compound; case; method; remark; ¹⁷O Fermi contact term [MHz]; ¹⁷O hyperfine principal value (smallest in magnitude) [MHz]; ¹⁷O hyperfine principal value (intermediate in magnitude) [MHz]; largest-magnitude principal value of the ¹⁷O hyperfine tensor [MHz]
InGaZnO₄ (amorphous); "O atom (neighbours Ga at 1.91 Å (which has 4 O), In at 2.13 Å (3 O), In at 2.20 Å (5 O); 2.96 Å from the defect) at an O vacancy holding one H (charge 0; as H on metal; the missing O was bonded to 3 In and 1 Zn; nearest metals Zn at 1.8 Å, In at 2.2 Å, In at 2.4 Å, In at 2.4 Å and Ga at 3.7 Å)"; r2SCAN; "not checked against measurements; a learned potential made the glass; it may ionize in a larger cell; this form is never the stable one in HSE06"; -50.8; -36.6; -37.0; -78.9